Q: What does HSE06 hybrid DFT give for BaGeIr (space group P213, no. 198)?
A: The electronic density of states near the Fermi level (within about 0.4 eV) is 0.515 states/eV per atom.

Task: estimate the r2SCAN meta-GGA result for Mo2CrWMn2Al2 (space group P-4m2) (remark: doubtful).
Answer: electronic density of states near the Fermi level (within about 0.4 eV) 0.630 states/eV per atom, near-E_F spin polarization 24.64 %, max. atomic spin moment m_s 3.506 μB and enthalpy of mixing ΔH_mix from the F-43m end members MoCrMnAl and MoWMnAl 4.663 meV atom⁻¹

Q: What does r2SCAN+SOC give for Mo3Ti5 (space group Pmm2, no. 25)?
A: The electronic density of states near the Fermi level (within about 0.4 eV) is 1.341 states/eV per atom.

Q: What does OFR2 give for neutral antisite molybdenum on the tantalum sublattice (Mo_Ta) in MoNbRhTa (space group F-43m, no. 216) (32-atom host supercell)?
A: The electronic density of states near the Fermi level (within about 0.4 eV) is 0.871 states/eV per atom.

Task: estimate the GGA-PBEsol result for ruthenium at the iridium position (Ru_Ir) (4-fold site) in B2Ir5Sc2V (space group P4/mbm, no. 127) (on 1 of 20 sublattice sites).
Answer: electronic density of states near the Fermi level (within about 0.4 eV) 0.539 states/eV per atom, near-E_F spin polarization 17.56 % and max. atomic spin moment m_s 0.458 μB

Q: What does DFT-LDA give for hafnium at the zirconium position (Hf_Zr) in AgNTi2Zr (space group P4/mmm, no. 123) (25% Hf-doped)?
A: The electronic density of states near the Fermi level (within about 0.4 eV) is 0.824 states/eV per atom.

Task: estimate the GGA-PBEsol result for Fe substituting for Cu (site 1 of 5) in Co3Ni2Cu5 (space group P3m1) (20% Fe).
Answer: electronic density of states near the Fermi level (within about 0.4 eV) 0.855 states/eV per atom, near-E_F spin polarization -51.83 %, M_tot per cell 8.207 μB and max. atomic spin moment m_s 2.263 μB

Task: estimate the GGA-PBEsol result for V substituting for Mn (4-fold site) in Mn2PdNiSb2 (space group R3m) (under +2% of biaxial strain in the (0001) plane ({111} on the underlying cubic axes), 12.5% V).
Answer: electronic density of states near the Fermi level (within about 0.4 eV) 0.354 states/eV per atom, near-E_F spin polarization 63.60 %, M_tot per cell 30.03 μB and max. atomic spin moment m_s 3.807 μB

Q: What does r2SCAN meta-GGA give for mercury at the silver position (Hg_Ag) in Ag3AsO4 (space group P-43n, no. 218) (on 1 of 12 sublattice sites)?
A: The electronic density of states near the Fermi level (within about 0.4 eV) is 0.065 states/eV per atom.

Q: What does r2SCAN meta-GGA give for neutral antisite titanium on the zinc sublattice (Ti_Zn) in MgTiZn2 (space group P4/mmm, no. 123) (32-atom host supercell)?
A: The electronic density of states near the Fermi level (within about 0.4 eV) is 0.625 states/eV per atom.

Q: What does GGA-PBEsol give for indium at the scandium position (In_Sc) in ScTeZr (space group P4/nmm, no. 129) (on 1 of 8 sublattice sites)?
A: The electronic density of states near the Fermi level (within about 0.4 eV) is 0.793 states/eV per atom.

Task: estimate the BLYP result for La substituting for Nb (next to 5 Au and 9 Nb) in Nb3Au2 (space group I4/mmm) (1 in 15).
Answer: electronic density of states near the Fermi level (within about 0.4 eV) 0.717 states/eV per atom